First-principles data

Within hybrid DFT (HSE06), Ge(Zn) in Zn7MgSe8 [F-43m] (atomically ordered alloy, substitution at the 4b Wyckoff site, 4 neighbouring Se atoms, average site–Se distance 2.47 Å) is found to have a shortest Ge–Se bond length, q = +2 of 2.40 Å, an off-center displacement of Ge (charge state +2) of 0.01 Å, a shortest Ge–Se bond length, q = +1 of 2.52 Å and an off-center displacement of Ge (charge state +1) of 0.01 Å.